{"compound": "InAlO3", "space_group": "R3c", "system": "(11-20) surface, 10.4 Å film", "method": "PBE+D3", "ionization energy [eV]": 6.75}
{"compound": "WNb₃C₄", "space_group": "Pm3̄m, no. 221", "system": "neutral tungsten-on-niobium antisite (W_Nb), periodic cell with 32 atoms", "method": "PBEsol", "average DOS within approximately ±0.4 eV of the Fermi level [states/eV per atom]": 0.407}
{"compound": "Sn₅SiGe₆", "space_group": "P31m, no. 157", "method": "r²SCAN", "bulk elastic modulus [GPa]": 58}
{"compound": "TaAs(100) slab", "space_group": "I4₁md, no. 109", "system": "t_film = 8.7 Å", "method": "PBEsol", "remark": "doubtful: it includes the strain energy of another functional's geometry", "surface energy σ [J m⁻²]": 2.57}
{"compound": "cassiterite (SnO₂)", "system": "(100) surface plane, t_film = 4.8 Å", "method": "PBEsol", "surface energy σ [J m⁻²]": 1.28}
{"compound": "NiPtSi₂(100) slab", "space_group": "Pmn2₁, no. 31", "system": "t_film = 3.5 Å", "method": "r²SCAN", "average DOS within approximately ±0.2 eV of the Fermi level [states/eV per atom]": 0.693}
{"compound": "CoRuGeSi", "space_group": "P2₁, no. 4", "method": "LDA", "remark": "doubtful: it includes the strain energy of another functional's geometry", "ΔEf [eV atom⁻¹]": -0.44}
{"compound": "Fe(110) slab", "space_group": "Fm3̄m, no. 225", "system": "t_film = 6.0 Å", "expt.": "Fe (δ, Im-3m): mean surface energy 1.91 J/m² (at melting point, in argon, zero creep)", "method": "PW91", "remark": "doubtful", "surface energy σ [J m⁻²]": 3.42}